Simulation summary

ZnMoN$_{2}$ (space group P6$_{3}$mc) was studied in HSE06 hybrid DFT, where its calculated electronic band gap equals 0.80 eV.
Within r²SCAN+rVV10, CsAgMoS$_{4}$ (space group I-4) is found to have a ρ of 4.04 g/cm^3, an energy relative to competing phases of 44 meV per atom and an atomization energy per atom of 3.97 eV/atom.